Calculated properties

With DFT-r2SCAN, we obtain for ScHfNi<sub>4</sub>Ga<sub>2</sub> [#187] a shear modulus of 62.4 GPa, a Young's modulus of 164 GPa, a Poisson ratio of 0.32, a density of 8.74 g/cm³, a hydrostatic bulk modulus of 150 GPa and a universal anisotropy index of 0.08.
Calculations on MgAl2Te4 [R-3m] with r2SCAN+rVV10 yield a shear modulus of 16.2 GPa, a Young's modulus of 41.0 GPa, a Poisson ratio of 0.27, a density of 4.51 g/cm³, a hydrostatic bulk modulus of 27.5 GPa and a universal anisotropy index of 1.0.
With DFT-r2SCAN, we obtain for Hf<sub>6</sub>CrSi<sub>2</sub> [#189] a shear modulus of 67.6 GPa, a Young's modulus of 171 GPa, a Poisson ratio of 0.27, a density of 11.4 g/cm³, a hydrostatic bulk modulus of 122 GPa and a universal anisotropy index of 0.95.
Calculations on La<sub>2</sub>IrO<sub>6</sub> [#14] with DFT-r2SCAN yield a shear modulus of 38.0 GPa, a Young's modulus of 98.6 GPa, a Poisson ratio of 0.30, a density of 7.12 g/cm³, a hydrostatic bulk modulus of 76.3 GPa and a universal anisotropy index of 0.67.